{"compound": "ScTaP2", "space_group": "No. 123", "method": "PET-OMAD-S (machine-learned potential)", "lowest optical phonon at the zone centre (negative if imaginary) [cm⁻¹]": 69.40}
{"compound": "Mg2Hg3Zn2Se7", "space_group": "No. 160", "method": "HSE06", "energy of formation [eV/atom]": -0.8}
{"compound": "stibnite Sb2S3", "space_group": "Pnma", "system": "-0.75% uniaxial strain along [001]", "method": "rev-vdW-DF2", "mean electron mass [m_e]": 0.44}
{"compound": "La2Pd4GaAl3", "space_group": "P-4m2", "method": "PET-OMat-S (machine-learned potential)", "volume [Å³/atom]": 20}
{"compound": "CaNi3Si2", "space_group": "No. 191", "method": "WC", "density of states within about 0.2 eV of the Fermi level [states/eV per atom]": 0.630}
{"compound": "AgAlTe2", "space_group": "No. 38", "method": "MACE-MPA-0 (machine-learned potential)", "transverse speed of sound in a polycrystal [km/s]": 1.319, "elastic Debye temperature [K]": 139.4}
{"compound": "BaTaRhO6", "space_group": "No. 149", "method": "SCAN+rVV10", "volume [Å³/atom]": 15}
{"compound": "Cr3Ge", "space_group": "No. 225", "system": "biaxially strained by -0.5% in the (111) plane", "method": "PBEsol", "density of states within about 0.2 eV of the Fermi level [states/eV per atom]": 0.877, "mean Fermi velocity [10⁵ m/s]": 2.288, "spin polarisation near the Fermi level [%]": -29.62, "largest spin moment on one atom [μB]": 1.275, "magnetocrystalline anisotropy (positive for an easy axis) [meV/atom]": 0.000, "magnetocrystalline anisotropy per volume (positive for an easy axis) [MJ/m³]": -0.003}
{"compound": "Ir3Ge", "space_group": "Pm-3m", "method": "r²SCAN", "energy of formation [eV/atom]": 0.1}
{"compound": "Cr6SnSi", "space_group": "P3", "method": "PBEsol", "density of states within about 0.4 eV of the Fermi level [states/eV per atom]": 0.812, "energy relative to the Pm-3 order [meV/atom]": -15.83}
{"compound": "NaAuH2S2", "space_group": "No. 6", "method": "r²SCAN", "remark": "doubtful", "hole mass (harmonic mean over directions) [m_e]": 1.089}
{"compound": "Ir7In", "space_group": "No. 225", "system": "constrained to the Pt7In lattice", "method": "PBEsol", "remark": "doubtful", "density of states within about 0.2 eV of the Fermi level [states/eV per atom]": 0.864}